DFT results

formula, symmetry, system, functional, remark, result
3C-barium ruthenium trioxide, -, -, AM05, -, density of electronic states g(E) within roughly 0.2 eV on either side of the Fermi level 0.765 states/eV per atom; electron spin polarization in an energy window around EF 4.95 %; maximum site-projected spin moment 0.724 μB
HfMoN2, P-6m2, -, PET-MAD-S 1.6 (machine-learned potential), -, lowest optical phonon frequency at Γ (imaginary shown as negative) 131.2 1/cm
MnCdTe₂, "R3m, no. 160", -, DFT (PBEsol), not the ground state, E_form -0.07 eV per atom
Lu₂BiLaO₆, "P3m1, no. 156", P = 2.5 GPa, DFT (PBE), -, volume per atom 14.2 Å3/atom